Relaxed structures from a DFT study of the aqueous cleavage of the Si-O bond of Si(OH)-O at a corner of the cube Si8O12, whose other corners bear H (a cluster model of SiO2) by F⁻; 3 further explicit waters

They can include metastable forms and fragments. Learned potentials proposed many of the starting structures.

The reactants' complex (1 F, 14 H, 16 O and 8 Si atoms, charge -1, singlet), relaxed in B3LYP-D4 in a continuum of water:
39
pbc="F F F"
O 2.981 1.386 0.827
Si 1.425 1.161 0.524
O 0.726 0.185 1.626
Si -0.542 -0.56 2.314
O -1.675 0.557 2.687
Si -2.688 1.713 2.145
O -3.692 1.058 1.037
Si -3.892 0.401 -0.441
O -3.059 -0.999 -0.524
Si -1.728 -1.897 -0.259
O -1.183 -1.623 1.252
O -0.562 -1.465 -1.326
Si 0.204 -0.2 -2.039
O -0.902 0.885 -2.54
Si -1.96 2.084 -2.219
O -3.304 1.429 -1.564
O -1.295 3.12 -1.152
Si -0.727 3.419 0.349
O -1.823 2.903 1.442
O 0.669 2.607 0.561
O 1.187 0.495 -0.949
F 4.36 -0.657 0.795
O 1.869 -3.351 -0.808
O 3.874 -1.638 -1.566
O 2.771 -2.579 1.791
H 3.589 0.553 0.827
H -0.131 -1.263 3.525
H -3.465 2.254 3.257
H -5.31 0.155 -0.688
H -2.034 -3.315 -0.427
H 0.973 -0.692 -3.179
H -2.305 2.79 -3.45
H -0.499 4.851 0.515
H 1.043 -2.908 -1.057
H 2.586 -2.766 -1.162
H 4.12 -1.254 -0.678
H 4.675 -2.078 -1.887
H 3.37 -1.858 1.479
H 2.356 -2.902 0.964

The products' complex (1 F, 14 H, 16 O and 8 Si atoms, charge -1, singlet), relaxed in B3LYP-D4 in a continuum of water:
39
pbc="F F F"
O 2.037 -1.203 -1.337
Si 0.862 -0.438 -2.054
O -0.59 -0.727 -1.369
Si -2.196 -0.61 -1.186
O -2.66 0.931 -1.466
Si -2.399 2.514 -1.171
O -2.547 2.789 0.431
Si -2.094 2.403 1.95
O -2.488 0.85 2.247
Si -2.25 -0.734 1.931
O -2.558 -1.011 0.353
O -0.711 -1.126 2.276
Si 0.904 -0.931 2.095
O 1.196 0.589 1.568
Si 1.014 2.203 1.545
O -0.479 2.583 2.087
O 1.179 2.723 0.011
Si 0.719 2.648 -1.552
O -0.89 2.911 -1.643
O 1.063 1.181 -2.158
O 1.493 -1.996 1.023
F 0.711 -0.909 -3.596
O 4.105 0.265 -0.39
O -0.013 -4.158 0.126
O 1.971 -3.906 -1.948
H 1.728 -1.678 0.073
H -2.914 -1.501 -2.096
H -3.374 3.321 -1.901
H -2.773 3.277 2.902
H -3.161 -1.534 2.747
H 1.522 -1.15 3.408
H 2.013 2.86 2.386
H 1.422 3.676 -2.316
H 3.872 0.424 0.536
H 3.346 -0.265 -0.746
H -0.857 -3.804 -0.191
H 0.446 -3.387 0.529
H 2.087 -2.939 -1.79
H 1.263 -4.141 -1.313

An intermediate (1 F, 14 H, 16 O and 8 Si atoms, charge -1, singlet), relaxed in B3LYP-D4 in a continuum of water:
39
pbc="F F F"
O 1.054 0.241 2.751
Si -0.321 0.195 1.775
O -0.669 -1.212 0.94
Si -0.741 -1.783 -0.568
O 0.628 -1.535 -1.433
Si 1.515 -0.523 -2.353
O 0.525 0.354 -3.311
Si -0.608 1.489 -3.586
O -2.059 0.918 -3.102
Si -2.798 0.261 -1.798
O -1.988 -1.079 -1.361
O -2.798 1.343 -0.588
Si -2.118 2.334 0.521
O -1.073 3.334 -0.245
Si 0.114 3.578 -1.333
O -0.265 2.838 -2.739
O 1.524 2.957 -0.785
Si 1.911 1.478 -0.168
O 2.378 0.501 -1.415
O 0.588 0.843 0.453
O -1.433 1.45 1.691
F -1.21 -0.436 3.14
O -0.93 -3.163 3.627
O 2.846 -1.745 1.932
O 1.251 -3.983 2.068
H 0.884 -0.041 3.662
H -0.976 -3.228 -0.521
H 2.432 -1.3 -3.185
H -0.66 1.804 -5.012
H -4.172 -0.085 -2.158
H -3.167 3.167 1.114
H 0.275 5.011 -1.571
H 3.05 1.642 0.739
H -1.05 -2.214 3.426
H -0.181 -3.444 3.054
H 2.27 -0.989 2.188
H 3.149 -1.547 1.033
H 0.993 -4.242 1.17
H 1.829 -3.188 1.953
